Task: estimate the MACE-MPA-0 (machine-learned potential) result for Ni5CuAu3 in No. 44.
Answer: formation enthalpy 0.09 eV atom⁻¹

Q: What does PET-OMat-S+D3(BJ) (machine-learned potential) give for CsKNaUCl6 in No. 216?
A: The formation enthalpy is -2.07 eV atom⁻¹.